amorphous In-Ga oxide (In:Ga = 2:1), O atom (bonded to 4 In at 2.08 to 2.34 Å), defect-free, quenched sample 5
functional: r2SCAN with semicore states
remark: such values missed their lab check; a learned potential made the glass; the sign means little, as η is near 1
¹⁷O QCC (C_Q): 1.66 MHz

amorphous In-Ga oxide (In:Ga = 1:1), O atom (bonded to 3 In and 1 Ga; 3.52 Å from the defect) at an O vacancy holding one H (charge -1; as H on metal; the missing O was bonded to 2 In and 2 Ga; nearest metals Ga at 1.9 Å, In at 2.1 Å, In at 2.2 Å, Ga at 2.3 Å and Ga at 3.6 Å)
functional: LAK on r2SCAN geometries
remark: such values missed their lab check; a learned potential made the glass; metals trap two of the electrons, and in HSE06 such forms are almost never as stable as charge +1
¹⁷O QCC (C_Q): -3.28 MHz

amorphous Ga-Zn-O with Ga:Zn = 1:2, O atom (bonded to 4 Zn; 3.46 Å from the defect) at an O vacancy (charge +2; the missing O was bonded to 3 Zn; nearest metals Zn at 2.1 Å, Zn at 2.7 Å, Zn at 2.7 Å, Ga at 3.2 Å and Zn at 3.3 Å)
functional: HSE06 on r2SCAN geometries
remark: such values missed their lab check; a learned potential made the glass; includes a lasting rearrangement of the glass
¹⁷O QCC (C_Q): 5.94 MHz

a-In–Ga–Zn–O with cation ratio In:Ga:Zn = 2:3:1, O atom (bonded to 1 In and 2 Ga; to 2 In and 2 Ga without the defect; 3.28 Å from the defect) at an O vacancy holding one H (charge +1; as H on metal; the missing O was bonded to 1 In, 1 Ga and 2 Zn; nearest metals Zn at 1.9 Å, Zn at 2.0 Å, Ga at 2.1 Å, In at 2.4 Å and In at 3.3 Å)
functional: r2SCAN
remark: such values missed their lab check; a learned potential made the glass
¹⁷O QCC (C_Q): -2.92 MHz
electric field gradient asymmetry parameter: 0.59